Computed values

crystal; system; theory; remark; result
the reaction (CH3)2NNH2* → CH3N(CH2)NH2* + H* on Ir(111) precovered with 2.9 CH2CHCH2 per nm²; 1.03 nm² cell; harmonic transition-state theory on r²SCAN+rVV10//rev-vdW-DF2; "the same calculation in rev-vdW-DF2 missed its lab check on clean surfaces' barriers; the layer rearranges into a higher form than its reference, and a lower one may exist; any barrier to entering the layer is left out; may be too fast, as any rise to the separated fragments isn't counted"; log10 of the reaction probability per collision from the gas (300 °C, if the layer doesn't block it) 0.0
CH3CH2I* → C2H5* + I* on Ru(0001) precovered with 2.9 CH2CHCH2/nm²; cell cross-section 1.02 nm^2; harmonic transition-state theory on RPBE//rev-vdW-DF2; "the program warned about an electronic state; any barrier to entering the layer is left out"; log10 of the reaction probability per collision from the gas (300 °C, if the layer doesn't block it) -6.9
the reaction N2H4* → 2 NH2* on Mo(110) precovered with 6.2 I per nm²; 1.12 nm² cell; harmonic transition-state theory on rev-vdW-DF2; "this method missed its lab check on clean surfaces' barriers; any barrier to entering the layer is left out; only an estimate, as no saddle converged"; log10 of the reaction probability per collision from the gas (300 °C, if the layer doesn't block it) -0.2
reaction Rh(cod)(Cp)* → Rh(cyclo[CCHCHCHCH])(cod)* + H* on Rh(211) precovered with 7.3 CO per nm²; 1.78 nm² cell, cod: 1,5-cyclooctadiene; harmonic transition-state theory on optB88-vdW//rev-vdW-DF2; "the same calculation in rev-vdW-DF2 missed its lab check on clean surfaces' barriers; may be too fast, as any rise to the separated fragments isn't counted"; log10 of the reaction probability per collision from the gas (300 °C, if the layer doesn't block it) 0.0
reaction CoCp(CO)2* → Co(cyclo[CCHCHCHCH])(CO)2* + H* on Co/Si-terminated CoSi(100) precovered with 14.1 Si per nm²; cell cross-section 1.56 nm^2; harmonic transition-state theory on rev-vdW-DF2; "this method missed its lab check on clean surfaces' barriers; the barrier may be too high, as the path starts above the reactants' lowest state; the surface itself rearranges; may be too fast, as any rise to the separated fragments isn't counted"; log10 of the reaction probability per collision from the gas (300 °C) -5.3
HF* → F* + H* bond scission on Al-terminated Al3Ti (110) pre-covered with 15.0 F nm⁻²; cell cross-section 1.4 nm^2; harmonic transition-state theory on optB88-vdW//rev-vdW-DF2; "the same calculation in rev-vdW-DF2 missed its lab check on clean surfaces' barriers; the layer has a lower arrangement that the search missed; the barrier may be too high, as the path starts above the reactants' lowest state; the surface itself rearranges; counts from the reactant's rearranged layer; the top may be too high, as its layer is in a higher form than the reactant's; may include a further rebuilding of the surface; a lower path, on which other bonds change too, may exist; the saddle is mainly another motion than the bond's breaking"; log10 of the reaction probability per collision from the gas (300 °C, if the layer doesn't block it) -14.3
reaction Al(CH3)2Cl* → Al(CH3)2* + Cl* on Al-terminated θ-CuAl2(001) precovered with 2.2 hfac per nm²; 1.83 nm² cell, hfac: hexafluoroacetylacetonate; harmonic transition-state theory on r²SCAN+rVV10//rev-vdW-DF2; "the same calculation in rev-vdW-DF2 missed its lab check on clean surfaces' barriers; the layer has a lower arrangement that the search missed; the surface itself rearranges; counts from the reactant's rearranged layer; the top may be too high, as its layer is in a higher form than the reactant's; the search may have missed a lower arrangement of the layer; any barrier to entering the layer is left out; may be too fast, as any rise to the separated fragments isn't counted"; log10 of the reaction probability per collision from the gas (300 °C, if the layer doesn't block it) -0.3
elementary step NiCl2* → NiCl* + Cl* on δ-phase Ni2Si(100) in the b < a < c axis setting (Ni termination) with Si pre-adsorbed at 13.4 per nm²; cell cross-section 1.05 nm^2; harmonic transition-state theory on rev-vdW-DF2; "this method missed its lab check on clean surfaces' barriers; the saddle is mainly another motion than the bond's breaking"; log10 of the reaction probability per collision from the gas (300 °C) 0.0